First-principles data

r²SCAN run on ScNiP [P21/m] finished: mean Bader charge (Sc) = 1.57 e, mean Bader charge (Ni) = -0.20 e, mean Bader charge (P) = -1.36 e
r²SCAN run on Al2Au5Pd5 [C2/m, no. 12] finished: mean Bader charge (Pd) = -0.37 e, mean Bader charge (Au) = -0.40 e, mean Bader charge (Al) = 1.92 e
r2SCAN+U run on TiZrAmEuO6 [F-43m, no. 216] finished: mean Bader charge (Eu) = 1.65 e, mean Bader charge (Am) = 1.67 e, mean Bader charge (Zr) = 2.59 e, mean Bader charge (Ti) = 2.35 e, mean Bader charge (O) = -1.38 e
r2SCAN+rVV10 run on BiLa4Te3 [R-3m, no. 166] finished: mean Bader charge (La) = 1.51 e, mean Bader charge (Bi) = -1.62 e, mean Bader charge (Te) = -1.48 e
r²SCAN run on low-temperature phase MnBi [P63/mmc] finished: mean Bader charge (Mn) = 0.61 e, mean Bader charge (Bi) = -0.61 e
r²SCAN run on AlCo2Nb2Sb [I-42d, no. 122] finished: mean Bader charge (Nb) = 1.10 e, mean Bader charge (Co) = -1.71 e, mean Bader charge (Al) = 1.58 e, mean Bader charge (Sb) = -0.36 e
r2SCAN+rVV10 run on LiClO2 [P4_2/ncm, no. 138] finished: mean Bader charge (Li) = 0.90 e, mean Bader charge (Cl) = 0.99 e, mean Bader charge (O) = -0.94 e
r²SCAN run on Ga2Zn3Ag3 [C2/m, no. 12] finished: mean Bader charge (Ag) = -0.29 e, mean Bader charge (Zn) = 0.27 e, mean Bader charge (Ga) = 0.04 e
r²SCAN run on K3NO4 [Pnma, no. 62] finished: mean Bader charge (K) = 0.85 e, mean Bader charge (N) = 0.83 e, mean Bader charge (O) = -0.84 e
r²SCAN run on AgCoSc2C [P4/mmm, no. 123] finished: mean Bader charge (Sc) = 1.64 e, mean Bader charge (Co) = -0.18 e, mean Bader charge (Ag) = -1.36 e, mean Bader charge (C) = -1.75 e
r²SCAN run on NiNbHf2 [P4/mmm, no. 123] finished: mean Bader charge (Hf) = 0.99 e, mean Bader charge (Nb) = -0.59 e, mean Bader charge (Ni) = -1.39 e
r²SCAN run on orthorhombic NdBO3 finished: mean Bader charge (Nd) = 2.31 e, mean Bader charge (B) = 2.40 e, mean Bader charge (O) = -1.57 e
r²SCAN run on Ca3RhZn2 [Pnma] finished: mean Bader charge (Ca) = 1.30 e, mean Bader charge (Rh) = -1.69 e, mean Bader charge (Zn) = -1.11 e
r2SCAN+rVV10 run on WMo2Te2S4 [P3m1] finished: mean Bader charge (W) = 1.49 e, mean Bader charge (Mo) = 0.96 e, mean Bader charge (Te) = -0.27 e, mean Bader charge (S) = -0.72 e
r²SCAN run on GaIn2Ba8 [C2/m, no. 12] finished: mean Bader charge (Ba) = 0.85 e, mean Bader charge (In) = -2.26 e, mean Bader charge (Ga) = -2.31 e
r2SCAN+rVV10 run on Tl5SbS6 [C2/m, no. 12] finished: mean Bader charge (Tl) = 0.76 e, mean Bader charge (Sb) = 1.28 e, mean Bader charge (S) = -0.85 e
r²SCAN run on Hf2ZrAuN [P4/mmm] finished: mean Bader charge (Hf) = 1.50 e, mean Bader charge (Zr) = 1.52 e, mean Bader charge (Au) = -2.39 e, mean Bader charge (N) = -2.12 e
r²SCAN run on NiCa3Si3 [C2/m, no. 12] finished: mean Bader charge (Ca) = 1.34 e, mean Bader charge (Ni) = -0.73 e, mean Bader charge (Si) = -1.09 e
r²SCAN run on SnRhNd [P-62m, no. 189] finished: mean Bader charge (Nd) = 1.47 e, mean Bader charge (Rh) = -1.28 e, mean Bader charge (Sn) = -0.19 e
r²SCAN run on Zn2Rh4FeTi [P4/mmm, no. 123] finished: mean Bader charge (Ti) = 1.55 e, mean Bader charge (Fe) = 0.72 e, mean Bader charge (Rh) = -0.74 e, mean Bader charge (Zn) = 0.35 e
r²SCAN run on Nb5AmK4O15 [C2/m, no. 12] finished: mean Bader charge (K) = 0.84 e, mean Bader charge (Am) = 1.82 e, mean Bader charge (Nb) = 2.78 e, mean Bader charge (O) = -1.27 e
r²SCAN run on IrFe2V [P4/mmm, no. 123] finished: mean Bader charge (V) = 1.09 e, mean Bader charge (Fe) = 0.16 e, mean Bader charge (Ir) = -1.42 e
r²SCAN run on Al3RuGd2 [P6_3/mmc, no. 194] finished: mean Bader charge (Gd) = 1.27 e, mean Bader charge (Ru) = -2.98 e, mean Bader charge (Al) = 0.15 e
r²SCAN run on TaPd8 [I4/mmm] finished: mean Bader charge (Ta) = 1.72 e, mean Bader charge (Pd) = -0.22 e
r²SCAN run on GaAuY [C2/m, no. 12] finished: mean Bader charge (Y) = 1.76 e, mean Bader charge (Au) = -1.45 e, mean Bader charge (Ga) = -0.31 e
r2SCAN+rVV10 run on LaBiCl6 [C2/m] finished: mean Bader charge (La) = 2.13 e, mean Bader charge (Bi) = 1.79 e, mean Bader charge (Cl) = -0.65 e
r²SCAN run on ZnCaBaO3 [Cmcm, no. 63] finished: mean Bader charge (Ba) = 1.55 e, mean Bader charge (Ca) = 1.53 e, mean Bader charge (Zn) = 1.11 e, mean Bader charge (O) = -1.40 e
r²SCAN run on Zr4Co2Zn5 [P2/m] finished: mean Bader charge (Zr) = 1.34 e, mean Bader charge (Co) = -1.26 e, mean Bader charge (Zn) = -0.57 e
r²SCAN run on MgHf2In [P4/mmm] finished: mean Bader charge (Mg) = 1.47 e, mean Bader charge (Hf) = 0.12 e, mean Bader charge (In) = -1.71 e
r2SCAN+rVV10 run on Rb3KIn2I6 [C2/m] finished: mean Bader charge (Rb) = 0.82 e, mean Bader charge (K) = 0.83 e, mean Bader charge (In) = 0.64 e, mean Bader charge (I) = -0.76 e
r2SCAN+U+rVV10 run on PuCuBr5 [C2/c, no. 15] finished: mean Bader charge (Cu) = 0.60 e, mean Bader charge (Pu) = 2.04 e, mean Bader charge (Br) = -0.53 e
r²SCAN run on Ba24Sr5 [Cm] finished: mean Bader charge (Ba) = -0.07 e, mean Bader charge (Sr) = 0.36 e